DFT results

Ba₃ZrTi₂O₉ in Cmmm, no. 65, -1.6% uniaxial strain along [100]; DFT-PBE (remark: doubtful); directionally averaged hole effective mass (harmonic mean): 1.252 m_e
ordered ZnSe₀.₂₅Te₀.₇₅ in I-42m, no. 121; SCAN; directionally averaged hole effective mass (harmonic mean): 0.220 m_e
ZnP₄ in P4₁2₁2, no. 92; DFT-PBEsol; directionally averaged hole effective mass (harmonic mean): 0.528 m_e
Na₃SbO₄ in P-43n, no. 218, +2% biaxial strain in the (111) plane; PW91; directionally averaged hole effective mass (harmonic mean): 3.256 m_e; energy relative to the unstrained structure: 1.513 meV atom⁻¹; average in-plane stress (tensile positive): 0.739 GPa
NaAgBr₂ in P3m1, no. 156; LDA (VWN); directionally averaged hole effective mass (harmonic mean): 1.019 m_e
GaAlP2 in P-4m2, -1% biaxial strain in the (001) plane; TASK; directionally averaged hole effective mass (harmonic mean): 0.308 m_e
ordered MoS₁.₅Se₀.₅, isolated sheet, +2% biaxial strain in its plane; DFT-PBE; directionally averaged hole effective mass (harmonic mean): 2.187 m_e; energy relative to the unstrained structure: 10.48 meV atom⁻¹; avg. in-plane σ_2D (tension > 0): 2.875 N/m
SnGe4Si7 in Cm, +2.25% uniaxial strain along [010]; DFT (r2SCAN); directionally averaged hole effective mass (harmonic mean): 0.163 m_e; energy relative to the unstrained structure: 4.997 meV atom⁻¹; uniaxial stress σ (positive in tension): 3.189 GPa
ordered AlP₀.₅As₀.₅ in P3m1, no. 156, +2.4% shear strain between [1-100] and [0001]; DFT-PBE; directionally averaged hole effective mass (harmonic mean): 0.335 m_e
InGa₄AlN₆ in Cm, no. 8; DFT-PBE; directionally averaged hole effective mass (harmonic mean): 0.449 m_e
GaB₇N₈ in Imm2, no. 44, at 1.5 GPa; GFN1-xTB (tight binding) (remark: doubtful: the gap is so narrow that the bands may be inverted); directionally averaged hole effective mass (harmonic mean): 1.806 m_e
H₄ScNF₄ in I4/mcm, no. 140, at 2 GPa; GLLB-SC (remark: doubtful); directionally averaged hole effective mass (harmonic mean): 1.857 m_e
Y₂TaAsO₈ in Cm, no. 8; DFT-PBE (remark: doubtful); directionally averaged hole effective mass (harmonic mean): 3.201 m_e
In2S3, sheet; DFT-PBEsol; directionally averaged hole effective mass (harmonic mean): 0.515 m_e
Sr₂ZrSnO₆ in P4/mmm, no. 123; DFT (LDA); directionally averaged hole effective mass (harmonic mean): 1.323 m_e
ordered Zr₀.₂₅Ti₀.₇₅O₂ in C222, no. 21, +3% uniaxial strain along [001], other dimensions held; DFT-PBEsol (remark: doubtful); directionally averaged hole effective mass (harmonic mean): 2.502 m_e